Simulation summary

[r2SCAN+rVV10] initially bare RuO2(110), after replacing 0.9 O per nm² by 2 Cl each, 1.18 nm² cell: mean Bader charge before the modification (surface Ru bonded to 1 Cl of the added atoms) = 1.89 e, mean Bader charge after the modification (surface Ru bonded to 1 Cl of the added atoms) = 1.81 e, mean length of the intact back bonds to O before the modification (surface Ru bonded to 1 Cl of the added atoms) = 1.969 Å, mean length of the intact back bonds to O after the modification (surface Ru bonded to 1 Cl of the added atoms) = 1.970 Å